Q: What does DFT-LDA give for germanium monosulfide (space group Pnma, No. 62) (in the SnS lattice)?
A: The calculated Eg is 1.21 eV.
Experimentally, unstrained GeS (orthorhombic) has a band gap of 1.6 eV (indirect).

Q: What does PBE+SOC give for MoW2 (space group I4/mmm, No. 139)?
A: The calculated Eg is 0.00 eV.

Q: What does GGA-PBEsol give for YAlN2 (space group P4/mmm, No. 123)?
A: The calculated Eg is 0.48 eV.

Task: estimate the r2SCAN meta-GGA result for Pb4SSeTe2 (space group R3m).
Answer: calculated Eg 0.92 eV

Task: estimate the GGA-PBEsol result for Li2AuGe (space group F-43m, No. 216) (+0.8% [001] uniaxial strain).
Answer: calculated Eg 0.00 eV

Task: estimate the HSE06 hybrid DFT result for ordered AlP0.5As0.5 (space group R3m, No. 160) (pressure: 1 GPa).
Answer: calculated Eg 2.09 eV

Q: What does revPBE give for a 2D sheet of ordered GeS0.5Se0.5 (strained +2.4% along both in-plane axes) (remark: doubtful: it relaxed to a cell whose proportions differ from the given one's by over 8%)?
A: The calculated Eg is 1.84 eV.

Q: What does BLYP give for Ti2RuFeO6 (space group R3) (-1.5% uniaxial strain along [11-20])?
A: The calculated Eg is 0.62 eV.

Q: What does HSE06@PBE give for In3GaP2As2 (space group Amm2, No. 38) (pressure: 1 GPa)?
A: The calculated Eg is 0.88 eV.

Task: estimate the HSEsol result for WZrS2Te2 (space group P-6m2, No. 187) (in the WMoS2Te2 lattice).
Answer: calculated Eg 0.00 eV

Q: What does DFT-LDA give for BaCaRu2O6 (space group I-42m, No. 121) (in the SrCaRu2O6 lattice)?
A: The calculated Eg is 0.00 eV.

Q: What does PBE0 give for Hf2Pt2S7Se (space group Cm) (on the lattice of Hf2Sn2S7Se)?
A: The calculated Eg is 2.14 eV.